crystal, system, functional, remark, ω_harm [cm⁻¹]
amorphous SiO2 with 4.1 OH per nm², "band of the Si-O stretch of O bonded to Hf and Si (one mode per cell) at the reacting site before the step O-H* + O-Hf(OH)3* → (O)2Hf(OH)2* + H2O (earlier: HfCl4 binds at O-H and loses Cl as HCl, then H2O replaces the grafted group's Cl with OH, releasing HCl (three times)), 1.5 nm² cell", PBEsol, "such values missed their lab check in r2SCAN+rVV10; one small patch, and a learned potential made the glass", 1080